Computed values

BLYP run on LaAu2ZnGa2 [P-3m1], (11-20) surface, 8.8 Å film finished: work function φ = 3.4 eV
r2SCAN meta-GGA run on MnCrNb2(110) slab [#225], 4.3 Å film finished: work function φ = 4.4 eV
r2SCAN meta-GGA run on In2CuLa, (001) surface slab, about 11 Å thick (on the ordered crystal's own axes), with Cd for the outermost In finished: work function φ = 3.9 eV
DFT (PBEsol) run on GaAuPd2Sc4(10-10) slab [#166], 6.7 Å film finished: work function φ = 3.5 eV
r²SCAN+D3(BJ) run on CsCO3(11-20) slab [#167], 8.9 Å film finished: work function φ = 6.4 eV
DFT (PBEsol) run on Sc3Sb2S [P-3m1], (11-20) surface, 5.9 Å film finished: work function φ = 4.1 eV
WC run on L10 NiFe(110) slab [#123], 7.0 Å film finished: work function φ = 4.3 eV
DFT (PBEsol) run on Ta4SiSe8(001) slab [#216], 10.3 Å film finished: work function φ = 4.3 eV
DFT (PBEsol) run on CrRh2 [I41/amd], (001) surface, 5.6 Å film finished: work function φ = 4.9 eV
HISS run on Al2Ta2Hf(100) slab [#127], 10.7 Å film finished: work function φ = 4.2 eV
DFT-LDA run on MoZrTi2C4(11-20) slab [#160], 7.8 Å film finished: work function φ = 3.7 eV
DFT (PBEsol) run on Ag3LaSb2(10-10) slab [#164], 4.0 Å film finished: work function φ = 4.1 eV
vdW-DF run on Sn2VS5Se [#8], two-dimensional (2D) nanosheet, 1 layer (remark: doubtful) finished: work function φ = 6.1 eV
HSE03 run on BaMg3Ga2 [C2/m], (110) surface, 8.8 Å film finished: work function φ = 3.0 eV
r2SCAN meta-GGA run on VMoW2O8(010) slab [#35], 10.2 Å film finished: work function φ = 5.5 eV
vdW-DF3-opt2 run on Hf2PSe(11-20) slab [#160], 7.2 Å film finished: work function φ = 4.2 eV
WC run on Zn5Co2La, (010) surface slab, about 7 Å thick (on the ordered crystal's own axes) finished: work function φ = 3.4 eV
DFT (PBEsol) run on RaGaAs [P3m1], (11-20) surface, 10.9 Å film finished: work function φ = 3.1 eV
HSE03 run on Ta2Fe3Co [P63/mmc], (10-10) surface, 12.2 Å film finished: work function φ = 4.2 eV
DFT (PBEsol) run on Pt3Ag2 [P-3m1], (10-10) surface, 9.5 Å film finished: work function φ = 4.9 eV
r2SCAN meta-GGA run on NbTa2HfC4(11-20) slab [#160], 4.8 Å film finished: work function φ = 3.9 eV
DFT-LDA run on NiRh4Ir4(100) slab [#139], 8.0 Å film finished: work function φ = 4.6 eV
HSE06 hybrid DFT run on LaRhBN [P4/nmm], (001) surface, 7.5 Å film finished: work function φ = 1.8 eV
r2SCAN meta-GGA run on HfTe2Cl2(110) slab [#12], 10.7 Å film finished: work function φ = 5.2 eV
r²SCAN+SOC run on BaPtIn3 [P4/nmm], (100) surface, 4.8 Å film finished: work function φ = 3.2 eV
DFT (PBEsol) run on AlCu6(11-20) slab [#166], 5.2 Å film finished: work function φ = 4.4 eV
DFT (PBEsol) run on Sc4BBrCl4(010) slab [#12], 7.1 Å film finished: work function φ = 2.9 eV
DFT (PBEsol) run on YPdNiIn, (110) film, about 9 Å thick, with Sn for the outermost In finished: work function φ = 3.4 eV
r²SCAN+SOC run on Zr5GaSn2 [I4/mcm], (101) surface, 12.2 Å film finished: work function φ = 3.6 eV
HSE06 hybrid DFT run on Ta8Ti(100) slab [#139], 19.6 Å film finished: work function φ = 3.8 eV
DFT (PBEsol) run on InPtZr(110) slab [#216], 11.2 Å film finished: work function φ = 4.1 eV
HSE06 hybrid DFT run on GaIn4Te5(010) slab [#71], 9.2 Å film finished: work function φ = 4.6 eV